DFT results

crystal; symmetry; case; functional; remark; result
orthorhombic lutetium nickel germanide (LuNiGe); Pnma; after r2SCAN structural relaxation, unit cell with b < a < c; HSE06; -; G/A (ballistic) across (111) 0.529 ×10¹⁵ S/m²
isolated S⁰–Bi⁰ atom pair; -; lowest-lying state found, classical elastic scattering, repulsive part of the interaction, vs. relative kinetic energy; scalar-relativistic ωB97M-V; not checked against measurements; "transport cross section at 100 eV 4.66 Å²; transport cross section at 300 eV 2.83 Å²; transport cross section at 1000 eV 1.51 Å²; transport cross section at 3000 eV 0.762 Å²"
amorphous Ga-Zn oxide (Ga:Zn = 5:1); -; "O atom (neighbours Ga at 1.80 Å (which has 4 O), Ga at 1.82 Å (5 O), Ga at 2.26 Å (5 O); 2.73 Å from the defect) at interstitial H (charge -1; as H on metal; nearest metals Ga at 1.7 Å, Ga at 2.0 Å, Ga at 2.2 Å, Ga at 2.7 Å and Ga at 2.9 Å)"; r2SCAN; "not checked against measurements; a learned potential made the glass; usually not the lowest form at this charge; without the cell's charged background, about 0.2 eV higher per unit of positive charge; with the core hole its sign may differ"; "O 1s XPS binding energy shift (initial-state approximation) referenced to the mean of all O sites in the defect-free film -0.55 eV; initial-state O 1s core-level binding energy shift relative to the same atom in the defect-free structure 0.53 eV"
a rearranged form of bare monoclinic HfO2(001), after adsorbing 8.5 HCl per nm²; -; 1.05 nm² cell; r2SCAN+rVV10; a rebuilt layer, which a real surface needn't reach; change in the vacuum level from the unmodified surface, with potentials aligned deep in the slab 1.09 eV
the reaction Rh(EtCp)(chd)(g) + 57/2 N2O(g) → Rh(s) + 13 CO2(g) + 6 H2(g) + 57/2 N2(g) + 5/2 H2O(g); -; chd: 1,3-cyclohexadiene; RPBE//rev-vdW-DF2; this method missed its lab check, putting depositions too far uphill; "electronic energy change of the reaction, ΔE -67.74 eV; reaction Gibbs energy at 200 °C with all gaseous species at partial pressures of 1 bar -84.12 eV; reaction Gibbs energy at 300 °C with all gaseous species at partial pressures of 1 bar -87.05 eV; reaction Gibbs energy at 400 °C with all gaseous species at partial pressures of 1 bar -90.04 eV"
surface-hydroxylated (0001) α-Al2O3 (areal density of bridging OH = 15.3 nm⁻²); -; "C atom (in C6H17HfN2O; bonded to 3 H and C; one of 2 alike) of the adsorbed product of the step O-Hf(NEtMe)3* + H2O → O-Hf(NEtMe)2(OH)* + HNEtMe (earlier: Hf(NEtMe)4 binds at O-H and loses NEtMe as HNEtMe), adsorbed at a surface density of 0.73 × 10¹⁴ per cm²"; r2SCAN on r2SCAN+rVV10 geometries; the product may have lower forms; "ground-state QTAIM charge of C 0.01 e; final-state Bader charge of C, including the core-hole charge -1.10 e; adsorbate's uptake of Bader electrons in response to core ionisation (overstates the charge transfer) 0.09; spread of initial-state C 1s binding-energy shifts over like sites (maximum minus minimum) 0.06 eV"
Ge; -; point defect Re_Ge, at the measured lattice, charge -1, atom: Ge with 1 Re at 2.39 Å and 3 Ge at 2.46 Å, 2.4 Å from the defect; r2SCAN; -; "Ge Bader charge q (ground state) 0.03 e; Δq_Bader(Ge) relative to the pristine bulk 0.03 e"
(101)-oriented α-cristobalite SiO2 with a single-silanol surface concentration of 4.9 × 10¹⁴ cm⁻²; -; "C atom (in C6H17HfN2Se; bonded to 2 H, N and C; one of 2 alike) of the adsorbed product of the step O-Hf(NEtMe)3* + H2Se → O-Hf(NEtMe)2(SeH)* + HNEtMe (earlier: Hf(NEtMe)4 binds at O-H and loses NEtMe as HNEtMe), adsorbed at a surface density of 0.61 × 10¹⁴ per cm²"; r2SCAN ΔSCF on r2SCAN+rVV10 geometries; "not checked against measurements; the product may have lower forms"; "C 1s binding energy shift relative to C bonded to 2 H, N and C in gas-phase Hf(NEtMe)4 -0.28 eV; initial-state part of the C 1s shift (relative to C bonded to 2 H, N and C in gaseous Hf(NEtMe)4) 0.35 eV; final-state (screening) part of the C 1s shift (relative to C bonded to 2 H, N and C in gaseous Hf(NEtMe)4) -0.63 eV"